First-principles data

Within DFT-PBEsol, Co$_4$CuPt$_5$ in P4/mmm ((001) plane strained biaxially by +2%) (remark: doubtful) is found to have a magnetocrystalline anisotropy energy (positive for an easy axis) of 0.231 meV/atom and a magnetocrystalline anisotropy energy density (positive for an easy axis) of 2.805 MJ/m³. Cu$_2$FeGa in P4/mmm was studied in DFT (LDA) (remark: doubtful), where its magnetocrystalline anisotropy energy (positive for an easy axis) equals -0.038 meV/atom and its magnetocrystalline anisotropy energy density (positive for an easy axis) equals -0.540 MJ/m³. Within WC, CoPt2Cu in P4/mmm (remark: doubtful) is found to have a magnetocrystalline anisotropy energy (positive for an easy axis) of 0.072 meV/atom and a magnetocrystalline anisotropy energy density (positive for an easy axis) of 0.865 MJ/m³. Within DFT (LDA), MnPt5Sb in P4/mmm (on the lattice of MnCu5Sb) (remark: doubtful) is found to have a magnetocrystalline anisotropy energy (positive for an easy axis) of 0.181 meV/atom and a magnetocrystalline anisotropy energy density (positive for an easy axis) of 2.134 MJ/m³. Within DFT-PBEsol, Co$_3$Mn in P-6m2 (fixed Co$_3$Pt cell) (remark: doubtful) is found to have a magnetocrystalline anisotropy energy (positive for an easy axis) of -0.325 meV/atom and a magnetocrystalline anisotropy energy density (positive for an easy axis) of -4.392 MJ/m³. Within DFT-PBEsol, CrPt$_2$ in I4/mmm (remark: doubtful) is found to have a magnetocrystalline anisotropy energy (positive for an easy axis) of -0.475 meV/atom and a magnetocrystalline anisotropy energy density (positive for an easy axis) of -5.446 MJ/m³. Within DFT-PBEsol, AlMnPt$_2$ in Cmmm ((010) plane strained biaxially by +3%) (remark: not the ground state; doubtful) is found to have a magnetocrystalline anisotropy energy (positive for an easy axis) of -0.275 meV/atom and a magnetocrystalline anisotropy energy density (positive for an easy axis) of -3.040 MJ/m³. HfCrIr6 in P4/mmm was studied in DFT-PBEsol (remark: doubtful), where its magnetocrystalline anisotropy energy (positive for an easy axis) equals -0.155 meV/atom and its magnetocrystalline anisotropy energy density (positive for an easy axis) equals -1.740 MJ/m³. Within DFT-PBEsol, CoCu$_3$Pt$_2$ in Pmmm ((001) plane strained biaxially by +0.5%) (remark: doubtful) is found to have a magnetocrystalline anisotropy energy (positive for an easy axis) of 0.001 meV/atom and a magnetocrystalline anisotropy energy density (positive for an easy axis) of 0.018 MJ/m³. Within DFT-PBEsol, CoIrMnV in Pmmm (remark: doubtful) is found to have a magnetocrystalline anisotropy energy (positive for an easy axis) of -0.183 meV/atom and a magnetocrystalline anisotropy energy density (positive for an easy axis) of -2.468 MJ/m³. Within DFT-PBEsol, CaFeSb$_2$ in P4/nmm (under 3 GPa pressure) (remark: doubtful) is found to have a magnetocrystalline anisotropy energy (positive for an easy axis) of -0.048 meV/atom. Within rVV10, CoRh$_5$ in P-3m1 ((0001) plane strained biaxially by +1%) (remark: doubtful: the k-mesh, or the interpolation on it, may be too coarse) is found to have a magnetocrystalline anisotropy energy (positive for an easy axis) of 0.052 meV/atom and a magnetocrystalline anisotropy energy density (positive for an easy axis) of 0.586 MJ/m³. Sc2FeCo3 in R-3m (-0.8% biaxial strain in the (0001) plane) was studied in DFT (LDA) (remark: doubtful), where its magnetocrystalline anisotropy energy (positive for an easy axis) equals -0.045 meV/atom, its magnetocrystalline anisotropy energy density (positive for an easy axis) equals -0.581 MJ/m³, its orbital magnetic moment of the most magnetic element equals 0.042 Bohr magnetons, its ΔE vs. the undeformed cell equals 1.568 meV/atom and its half-trace of the in-plane stress tensor (compression negative) equals -2.472 GPa. Within DFT-PBEsol, Al$_2$Co$_4$MoTa in P4/mmm (remark: doubtful) is found to have a magnetocrystalline anisotropy energy (positive for an easy axis) of 0.013 meV/atom and a magnetocrystalline anisotropy energy density (positive for an easy axis) of 0.168 MJ/m³. Within DFT (LDA), Co$_3$Ni$_5$ in P4/mmm (fixed Co$_3$Cu$_5$ cell) (remark: doubtful) is found to have a magnetocrystalline anisotropy energy (positive for an easy axis) of 0.046 meV/atom and a magnetocrystalline anisotropy energy density (positive for an easy axis) of 0.696 MJ/m³. Within DFT (LDA), Ag$_2$CoCu$_2$ in I4/mmm ((001) plane strained biaxially by +2%) (remark: doubtful) is found to have a magnetocrystalline anisotropy energy (positive for an easy axis) of 0.040 meV/atom and a magnetocrystalline anisotropy energy density (positive for an easy axis) of 0.505 MJ/m³. CoInPt$_6$ in P4/mmm ((001) plane strained biaxially by +1%) was studied in DFT-PBEsol (remark: not the ground state; doubtful), where its magnetocrystalline anisotropy energy (positive for an easy axis) equals -0.006 meV/atom and its magnetocrystalline anisotropy energy density (positive for an easy axis) equals -0.067 MJ/m³. Within DFT-PBEsol, CoAu5 in P4/mmm (+1.5% biaxial strain in the (001) plane, other dimensions held) (remark: doubtful) is found to have a magnetocrystalline anisotropy energy (positive for an easy axis) of 0.036 meV/atom. Within rVV10, CuNi$_4$Pt$_3$ in I4/mmm (under 10 GPa pressure) (remark: doubtful) is found to have a magnetocrystalline anisotropy energy (positive for an easy axis) of 0.387 meV/atom, a magnetocrystalline anisotropy energy density (positive for an easy axis) of 4.885 MJ/m³ and an orbital magnetic moment of the most magnetic element of 0.024 Bohr magnetons. Fe$_2$LaPb in P6$_3$/mmc was studied in DFT (LDA) (remark: doubtful: the result may have an error that comes from the set-up or the analysis), where its magnetocrystalline anisotropy energy (positive for an easy axis) equals -0.042 meV/atom and its magnetocrystalline anisotropy energy density (positive for an easy axis) equals -0.328 MJ/m³. FePt2Mn in Pmmm was studied in rVV10 (remark: not the ground state), where its magnetocrystalline anisotropy energy (positive for an easy axis) equals -1.156 meV/atom, its magnetocrystalline anisotropy energy density (positive for an easy axis) equals -12.53 MJ/m³, its orbital magnetic moment of the most magnetic element equals 0.027 Bohr magnetons, its ν$_{VRH}$ equals 0.326, its v$_L$ (polycrystal) equals 4.253 km s⁻¹ and its transverse elastic wave velocity in the polycrystal equals 2.160 km s⁻¹. Within DFT-PBEsol, Fe$_2$Ge$_2$Y in I4/mmm ((001) plane strained biaxially by +0.75%) (remark: doubtful) is found to have a magnetocrystalline anisotropy energy (positive for an easy axis) of -0.041 meV/atom and a magnetocrystalline anisotropy energy density (positive for an easy axis) of -0.425 MJ/m³. FePt$_4$Zn in P4/mmm (-4.5% (001) biaxial strain, out-of-plane dimension fixed) was studied in DFT-PBEsol (remark: doubtful), where its magnetocrystalline anisotropy energy (positive for an easy axis) equals 0.784 meV/atom and its magnetocrystalline anisotropy energy density (positive for an easy axis) equals 9.751 MJ/m³. Within DFT-PBEsol, CoNiPt$_2$ in P4/mmm (remark: doubtful) is found to have a magnetocrystalline anisotropy energy (positive for an easy axis) of 0.921 meV/atom and a magnetocrystalline anisotropy energy density (positive for an easy axis) of 11.46 MJ/m³. Within DFT (LDA), Co$_2$MnPd in P4/nmm (remark: doubtful) is found to have a magnetocrystalline anisotropy energy (positive for an easy axis) of -0.133 meV/atom and a magnetocrystalline anisotropy energy density (positive for an easy axis) of -1.875 MJ/m³. Within DFT-PBEsol, AsNiPt$_5$ in P4/mmm (remark: doubtful) is found to have a magnetocrystalline anisotropy energy (positive for an easy axis) of -0.390 meV/atom and a magnetocrystalline anisotropy energy density (positive for an easy axis) of -4.109 MJ/m³. FeIr$_2$Rh in I-4m2 was studied in DFT-PBEsol (remark: doubtful), where its magnetocrystalline anisotropy energy (positive for an easy axis) equals -1.924 meV/atom and its magnetocrystalline anisotropy energy density (positive for an easy axis) equals -23.22 MJ/m³. Co$_2$NiPt$_3$ in P3m1 was studied in DFT-PBEsol (remark: doubtful), where its magnetocrystalline anisotropy energy (positive for an easy axis) equals 0.485 meV/atom and its magnetocrystalline anisotropy energy density (positive for an easy axis) equals 5.936 MJ/m³. FeRuZn$_4$ in Pmmm was studied in DFT-PBEsol (remark: doubtful), where its magnetocrystalline anisotropy energy (positive for an easy axis) equals -0.124 meV/atom and its magnetocrystalline anisotropy energy density (positive for an easy axis) equals -1.525 MJ/m³. InMnNiRh in Pmmm was studied in DFT (LDA), where its magnetocrystalline anisotropy energy (positive for an easy axis) equals -0.078 meV/atom, its magnetocrystalline anisotropy energy density (positive for an easy axis) equals -0.907 MJ/m³, its orbital magnetic moment of the most magnetic element equals 0.021 Bohr magnetons, its ν$_{VRH}$ equals 0.326, its v$_L$ (polycrystal) equals 5.316 km s⁻¹ and its transverse elastic wave velocity in the polycrystal equals 2.704 km s⁻¹. Within DFT-PBEsol, IrNi5 in P-62m (+1.5% biaxial strain in the (0001) plane, other dimensions held) (remark: doubtful) is found to have a magnetocrystalline anisotropy energy (positive for an easy axis) of 0.140 meV/atom, a magnetocrystalline anisotropy energy density (positive for an easy axis) of 1.960 MJ/m³ and an orbital magnetic moment of the most magnetic element of 0.026 Bohr magnetons. Co$_3$Ni in P-6m2 was studied in WC (remark: doubtful: differences from other cells or methods may come from unequal k-meshes, smearings or other settings), where its magnetocrystalline anisotropy energy (positive for an easy axis) equals 0.017 meV/atom and its magnetocrystalline anisotropy energy density (positive for an easy axis) equals 0.262 MJ/m³.